Formula & Space group & Case & Functional & WF [eV] \\
\hline
Ni3Cu2Al & P-3m1 & (0001) surface, 18.5 Å film & r²SCAN+rVV10 & 5.0 \\
tetragonal ordered TiIn0.8Al0.2 (101) surface & P4/mmm & slab thickness = 11.6 Å & HSE06 hybrid DFT & 3.6 \\
Ti4Fe2As3 & - & (010) slab, ~11 Å slab cut parallel to {10-10} of the hexagonal parent structure, with Nb occupying the outermost Ti sites & HSE06 hybrid DFT & 4.0 \\
CoNi4Si10 & I4/m & (101) surface, 9.1 Å film & r2SCAN meta-GGA & 5.0 \\